First-principles data

Task: estimate the DFT (r2SCAN) result for Cu$_{3}$LiS$_{3}$ (space group R$\bar{3}$, No. 148).
Answer: shear modulus μ 15 GPa and Young modulus 42 GPa

Q: What does DFT (r2SCAN) give for CoSiTi (space group Pnma, No. 62)?
A: The shear modulus μ is 106 GPa and the Young modulus is 267 GPa.

Q: What does r2SCAN+rVV10 give for CuPt2Se4 (space group Fd-3m)?
A: The shear modulus μ is 28 GPa and the Young modulus is 77 GPa.

Q: What does DFT (r2SCAN) give for Cu$_{2}$Mn$_{3}$O$_{8}$ (space group C2/m, No. 12)?
A: The shear modulus μ is 76 GPa and the Young modulus is 196 GPa.